BaBrHO (P63mc), lattice fixed to that of SrHOBr by HSE12 (remark: doubtful) -> electron band mass 0.77 m_0
C22H10Cl4N2 (P-1), at 3 GPa by DFT (LDA) -> electron band mass 1.40 m_0
C5Si4Ti (R3m), [1-100] axis strained uniaxially by +2% by DFT-PBEsol -> electron band mass 0.50 m_0
BiAsO4 (I41/amd) by mBJ -> electron band mass 1.33 m_0
CuGaMgTe3 (Cm) by N12 -> electron band mass 0.09 m_0
Ba2BiBr (R-3m) by r2SCAN+rVV10 -> electron band mass 0.39 m_0
C4H10N4O2 (P-1), at a pressure of 4 GPa by r2SCAN+D3(BJ) (remark: doubtful: the cell isn't fully relaxed) -> electron band mass 2.07 m_0
Br6GeMn2 (P-31m) by rev-vdW-DF2 (remark: doubtful) -> electron band mass 4.17 m_0
fcc Ar (Fm-3m), at 1.5 GPa by DFT (LDA) -> electron band mass 0.52 m_0 [experimental value: Ar (solid, Fm-3m) at ambient pressure: electron mass 0.45 m_e (from Wannier series of CH3I impurity, impurity exciton spectra)]
Al6Si5 (R-3c), at 15 GPa by DFT-r2SCAN -> electron band mass 0.22 m_0
Cs2Ag2HfS4 (C222) by DFT-r2SCAN -> electron band mass 0.38 m_0
RbB3S5 (P1), on the lattice of KB3S5 by DFT-PBEsol -> electron band mass 0.97 m_0
C18H14O2S2 (P-1), at a pressure of 1 GPa by SCC-DFTB+LJ (tight binding) (remark: doubtful) -> electron band mass 3.59 m_0
Bi2O6SrTi (R3), at a pressure of 3 GPa by DFT-HSE06 -> electron band mass 1.07 m_0
Cd2GeO6Si (R-3), ordered, space group R-3, 100% unlike pairs by DFT (LDA) -> electron band mass 0.24 m_0
Cu2InO4Sc (R-3m) by DFT-HSE06 -> electron band mass 0.61 m_0
C6H8B2O4 (P-1), +2.4% biaxial strain in the (010) plane, other dimensions held by DFT (LDA) -> electron band mass 1.76 m_0
WS2 (P-6m2), at 3 GPa by GFN1-xTB (tight binding) (remark: doubtful: it relaxed to a cell whose proportions differ from the given one's by over 8%) -> electron band mass 0.83 m_0
C3IN (P21/m), at a pressure of 3 GPa by DFT (LDA) -> electron band mass 0.71 m_0
PbTiO3 (Amm2) by GLLB-SC -> electron band mass 1.04 m_0
O12Pb2W2Y2Zn (R-3) by DFT-PBEsol -> electron band mass 1.63 m_0
C12H8AgN5O3 (C2), at 6 GPa by r2SCAN+D3(BJ) -> electron band mass 1.67 m_0
delafossite CuGaO2 (R-3m), +1.12% shear strain between [1-100] and [0001] by SOGGA11 -> electron band mass 0.51 m_0
BaBi2Ca4O2 (Pmm2) by HLE17 -> electron band mass 0.22 m_0
Bi2Ge2S2Te3 (R3m), +0.8% isotropic strain within the (0001) plane by rev-vdW-DF2 -> electron band mass 0.21 m_0
K2Se5 (potassium pentaselenide) (C2/m), at a pressure of 2 GPa by DFT (LDA) -> electron band mass 0.32 m_0
La4SSe5 (Immm) by DFT-r2SCAN -> electron band mass 0.49 m_0
Ga4AlAs5 (I-4), +0.5% biaxial strain in the (001) plane by DFT-r2SCAN -> electron band mass 0.07 m_0
S5Se5Sn3Ti2 (Cm) by r2SCAN+D3(BJ) -> electron band mass 0.99 m_0
post-perovskite MgGeO3 (Cmcm), +0.5% biaxial strain in the (001) plane by DFT (LDA) -> electron band mass 0.29 m_0
Al2BaHfO6 (P4/mmm) by TASK -> electron band mass 0.64 m_0
tetragonal strontium molybdate, at a pressure of 16 GPa by GLLB-SC -> electron band mass 3.94 m_0